compound, system, method, remark, result
N2H4* + F* → NH2NH* + HF* step on the (0001) surface of Ru, -, RPBE//rev-vdW-DF2, a lower minimum lies just before the saddle, activation barrier from the separately adsorbed reactants 0.19 eV
"Al/Zr-terminated L12 Zr3Al(100) with a flat, clean surface", primitive surface cell, DFT (r2SCAN), not checked against measurements, fraction of electrons reflected into another band 0.00